Calculated properties

With r2SCAN on r2SCAN+rVV10 geometries, we obtain for a C atom (in C3H9ClSbSiTe; bonded to 3 H and Si; one of 3 alike) of the adsorbed product of the step O-SbCl2* + Te(SiMe3)2 → O-SbCl(Te(SiMe3))* + SiMe3Cl (earlier: SbCl3 binds at O-H and loses Cl as HCl) on α-cristobalite SiO2(101) slab with single (Q3) silanols at a coverage of 4.9 nm⁻² (adsorbed at a surface density of 0.61 × 10¹⁴ per cm²) (remark: the product may have lower forms) a net Bader charge of the carbon atom in the ground state of -0.76 e and a spread of initial-state C 1s binding-energy shifts over like sites (maximum minus minimum) of 0.14 eV.

Calculations on a C atom (bonded to H, 2 C and Hf; one of 10 alike) of intact adsorbed HfCp2Cl2 on hydroxylated monoclinic HfO2 (-111) facet with 2.3 terminal OH and 2.3 μ-OH groups per nm² (adsorbed at a surface density of 0.76 × 10¹⁴ per cm²) with r2SCAN ΔSCF on r2SCAN+rVV10 geometries (remark: its lab check passed, but had no case like this) yield a BE(C 1s) relative to E_vac of the surface prior to adsorption (single-line experimental calibration) of 289.61 eV.